DFT results

Within r²SCAN, La$_6$Co$_{13}$Pb [I4/mcm] is found to have a spontaneous magnetization of 0.63 T and a spin polarisation at the Fermi level of -30 %. Within r²SCAN, Co$_2$PdPt$_4$Cu [P4mm] is found to have a spontaneous magnetization of 0.59 T and a spin polarisation at the Fermi level of -49 %. Within r²SCAN, MnPd$_5$As [P4/mmm] is found to have a spontaneous magnetization of 0.49 T and a spin polarisation at the Fermi level of 35 %. Within r2SCAN+U, K$_3$NpF$_8$ [I4/mmm] is found to have a spontaneous magnetization of 0.11 T. Nb$_4$Fe$_2$N [Fd$\bar{3}$m] was studied in r²SCAN, where its spontaneous magnetization equals 0.56 T and its spin polarisation at the Fermi level equals -49 %. Within r2SCAN+rVV10, Cs$_2$AgNp$_3$S$_8$ [P1] is found to have a spontaneous magnetization of 0.21 T. Within r²SCAN, Ti$_2$CuAl [P4/mmm] is found to have a spontaneous magnetization of 0.34 T and a spin polarisation at the Fermi level of 11 %. CoNi$_2$Al$_3$ [P4/mmm] was studied in r²SCAN, where its spontaneous magnetization equals 0.15 T and its spin polarisation at the Fermi level equals 9 %. FePdPtAu [P4mm] was studied in r²SCAN, where its spontaneous magnetization equals 0.76 T and its spin polarisation at the Fermi level equals -47 %. Within r²SCAN, LaFeGeN [P4/nmm] is found to have a spontaneous magnetization of 0.39 T and a spin polarisation at the Fermi level of 15 %. Within r²SCAN, Mo3Co3C [Fd-3m] is found to have a spontaneous magnetization of 0.80 T and a spin polarisation at the Fermi level of -13 %. Within r²SCAN, VIrAl$_2$ [Fm$\bar{3}$m] is found to have a spontaneous magnetization of 0.59 T and a spin polarisation at the Fermi level of 38 %. Within r²SCAN, Y$_3$Ni$_8$Ir [R$\bar{3}$m] is found to have a spontaneous magnetization of 0.15 T and a spin polarisation at the Fermi level of -29 %. Within r²SCAN, CoNi$_4$Pt$_3$ [P4/mmm] is found to have a spontaneous magnetization of 0.73 T and a spin polarisation at the Fermi level of -66 %. Y$_3$ScC$_2$ [C2/m] was studied in r2SCAN+rVV10, where its spontaneous magnetization equals 0.052 T and its spin polarisation at the Fermi level equals -4 %. Within r²SCAN, Ba$_9$In$_3$O$_2$ [P$\bar{3}$m1] is found to have a spontaneous magnetization of 0.050 T and a spin polarisation at the Fermi level of -37 %. Within r²SCAN, Sr4Ag [I4/m] is found to have a spontaneous magnetization of 0.008 T. Within r²SCAN, Ca$_3$Mg$_3$In$_2$ [P$\bar{6}$2m] is found to have a spontaneous magnetization of 0.019 T and a spin polarisation at the Fermi level of 17 %. Y$_4$Ag$_3$Zn [Pmm2] was studied in r²SCAN, where its spontaneous magnetization equals 0.012 T and its spin polarisation at the Fermi level equals 3 %. Sr$_2$Cu$_3$O$_4$Cl$_2$ [I4/mmm] was studied in r²SCAN, where its spontaneous magnetization equals 0.062 T. Within r2SCAN+U, Sr$_3$Mn$_2$UO$_9$ [P$\bar{3}$m1] is found to have a spontaneous magnetization of 0.47 T. Na$_3$Cd$_2$PtO$_6$ [C2/m] was studied in r²SCAN, where its spontaneous magnetization equals 0.079 T and its spin polarisation at the Fermi level equals -96 %. ScMg$_2$Co$_9$ [R$\bar{3}$m] was studied in r²SCAN, where its spontaneous magnetization equals 1.06 T and its spin polarisation at the Fermi level equals -58 %. Rb4Sc3USe8 [R-3m] was studied in r2SCAN+rVV10, where its spontaneous magnetization equals 0.077 T and its spin polarisation at the Fermi level equals 91 %. Within r2SCAN+rVV10, C$_{18}$H$_{24}$CuN$_2$O$_{12}$ [P$\bar{1}$] is found to have a spontaneous magnetization of 0.023 T. KPu$_4$S$_8$ [C2/m] was studied in r2SCAN+rVV10, where its spontaneous magnetization equals 0.47 T and its spin polarisation at the Fermi level equals 100 %. Within r²SCAN, Cs$_2$RbPuF$_6$ [Fm$\bar{3}$m] is found to have a spontaneous magnetization of 0.24 T. LuU4O4S5 [I4/mmm] was studied in r²SCAN, where its spontaneous magnetization equals 0.41 T and its spin polarisation at the Fermi level equals 92 %. Ca$_3$Ti$_8$S$_{16}$ [C2/m] was studied in r²SCAN, where its spontaneous magnetization equals 0.12 T and its spin polarisation at the Fermi level equals 95 %. K$_2$Ce$_2$NpS$_6$ [C2/m] was studied in r2SCAN+rVV10, where its spontaneous magnetization equals 0.18 T. Within r2SCAN+rVV10, Rb$_2$KPuBr$_6$ [P2$_1$/c] is found to have a spontaneous magnetization of 0.16 T. Within r²SCAN, La3NiSn3 [C2/m] is found to have a spontaneous magnetization of 0.056 T and a spin polarisation at the Fermi level of -24 %.